Computed values

With r2SCAN+SOC, we obtain for BaPt3 (space group R-3m) a DOS near EF (about ±0.2 eV) of 0.524 states/eV per atom.
Calculations on Sn2GePb5 (space group Pm, no. 6) with HLE17 yield a DOS near EF (about ±0.2 eV) of 0.212 states/eV per atom.
Calculations on VNi (space group Pm-3m) with AM05 yield a DOS near EF (about ±0.2 eV) of 1.835 states/eV per atom, an average Fermi velocity of 2.532 10⁵ m/s, a spin polarization near the Fermi level of 8.21 % and a largest local magnetic moment (spin contribution) of 0.577 μ_B.
Calculations on MgAl5 (space group P1, no. 1) with DFT (LDA) yield a DOS near EF (about ±0.2 eV) of 0.395 states/eV per atom.
With DFT-r2SCAN, we obtain for TaPt5 (space group Cmmm, no. 65) (at p = 2 GPa) a DOS near EF (about ±0.2 eV) of 0.692 states/eV per atom.
With DFT-PBEsol, we obtain for CaSc2Te3 (space group P-3m1, no. 164) a DOS near EF (about ±0.2 eV) of 0.462 states/eV per atom, an arithmetic mean of the Voigt and Reuss shear moduli of 29.65 GPa, an E_Hill of 76.00 GPa, a C11 of 95.79 GPa, a C12 of 35.03 GPa and a C13 of 43.45 GPa.
With DFT-r2SCAN, we obtain for RuPt (space group I41/amd, no. 141) a DOS near EF (about ±0.2 eV) of 0.993 states/eV per atom, an average Fermi velocity of 4.842 10⁵ m/s, a Drude plasma energy ħω_p averaged over directions of 6.977 eV, a ħω_p,ab of 7.726 eV, a free-carrier plasma energy in the c direction of 5.160 eV and a ρ0λ averaged over transport directions of 5.812 10⁻¹⁶ Ω m².
Calculations on ZrSi2 (space group Cmcm) with r2SCAN+rVV10 yield a DOS near EF (about ±0.2 eV) of 0.219 states/eV per atom.
With PBEsol+D3(BJ)+SOC, we obtain for Si4GeC3 (space group P-43m, no. 215) ((001)-plane biaxial strain: +1.6%, cell clamped out of plane) a DOS near EF (about ±0.2 eV) of 0.128 states/eV per atom.
Calculations on Pd7Au (space group Fm-3m, no. 225) with r2SCAN+SOC yield a DOS near EF (about ±0.2 eV) of 1.643 states/eV per atom.
With DFT (LDA), we obtain for Ga2C (space group P63/mmc, no. 194) (at the lattice parameters of Al2C) a DOS near EF (about ±0.2 eV) of 0.102 states/eV per atom.
Calculations on TiNiSi4 (space group P4/mmm, no. 123) ((100)-plane biaxial strain: +1.6%, cell clamped out of plane) with DFT-PBEsol yield a DOS near EF (about ±0.2 eV) of 0.369 states/eV per atom, a Drude plasma energy ħω_p averaged over directions of 4.045 eV, a ρ0λ averaged over transport directions of 15.87 10⁻¹⁶ Ω m², a total energy per atom referenced to zero strain of 7.960 meV/atom and an average in-plane stress (tensile positive) of 5.350 GPa.
Calculations on Ti3Pd (space group I4/mmm) with rev-vdW-DF2 (remark: doubtful: the average over energy may be far from the value at the Fermi level itself, and can even change the other way) yield a DOS near EF (about ±0.2 eV) of 1.573 states/eV per atom.
Calculations on TiWPtAl3 (space group Amm2, no. 38) with r2SCAN+SOC yield a DOS near EF (about ±0.2 eV) of 0.340 states/eV per atom.
Calculations on SrAlF6 (space group Fm-3m, no. 225) ((001)-plane biaxial strain: +3.6%) with PBEsol+D3(BJ) yield a DOS near EF (about ±0.2 eV) of 1.719 states/eV per atom, a total energy per atom referenced to zero strain of 16.22 meV/atom and an average in-plane stress (tensile positive) of 3.826 GPa.
Calculations on Pt2CuLi (space group Pmmm) with DFT-r2SCAN yield a DOS near EF (about ±0.2 eV) of 0.646 states/eV per atom, an average Fermi velocity of 4.533 10⁵ m/s, a Drude plasma energy ħω_p averaged over directions of 6.529 eV and a ρ0λ averaged over transport directions of 8.229 10⁻¹⁶ Ω m².
With DFT-HSE06, we obtain for HfRuNiAl (space group F-43m, no. 216) a DOS near EF (about ±0.2 eV) of 0.536 states/eV per atom and an average Fermi velocity of 4.914 10⁵ m/s.
Calculations on TiTa2W3 (space group P-3m1, no. 164) with DFT (LDA) yield a DOS near EF (about ±0.2 eV) of 1.061 states/eV per atom.
With DFT-r2SCAN, we obtain for BaMn2SbAs (space group I4mm, no. 107) (remark: not the ground state; doubtful: it relaxed to a cell whose proportions differ from the given one's by over 8%) a DOS near EF (about ±0.2 eV) of 0.541 states/eV per atom, a spin polarization near the Fermi level of -35.48 %, an arithmetic mean of the Voigt and Reuss shear moduli of 21.33 GPa, an E_Hill of 54.13 GPa, a C11 of 81.29 GPa and a C12 of 16.49 GPa.
With AM05, we obtain for ZrVC (space group Cmmm, no. 65) a DOS near EF (about ±0.2 eV) of 0.675 states/eV per atom.
Calculations on LaCuSi (space group P-6m2) with DFT-PBEsol yield a DOS near EF (about ±0.2 eV) of 0.724 states/eV per atom, an average Fermi velocity of 2.720 10⁵ m/s, a Drude plasma energy ħω_p averaged over directions of 3.002 eV, a ħω_p,ab of 3.390 eV, a free-carrier plasma energy in the c direction of 2.016 eV and a ρ0λ averaged over transport directions of 22.69 10⁻¹⁶ Ω m².
Calculations on Hf2SSe2Te (space group P3m1) with TM yield a DOS near EF (about ±0.2 eV) of 0.182 states/eV per atom.
With DFT-r2SCAN, we obtain for ScZr3 (space group P-6m2, no. 187) a DOS near EF (about ±0.2 eV) of 1.019 states/eV per atom, an average Fermi velocity of 2.434 10⁵ m/s, a Drude plasma energy ħω_p averaged over directions of 2.870 eV, a ħω_p,ab of 3.203 eV, a free-carrier plasma energy in the c direction of 2.046 eV and a ρ0λ averaged over transport directions of 20.47 10⁻¹⁶ Ω m².
Calculations on CaYSeS (space group R3m, no. 160) (applied [0001]–[1-100] shear of +1.2%) with DFT (LDA) yield a DOS near EF (about ±0.2 eV) of 0.334 states/eV per atom, an average Fermi velocity of 6.510 10⁵ m/s, a total energy per atom referenced to zero strain of 0.690 meV/atom and a τ_shear of 0.845 GPa.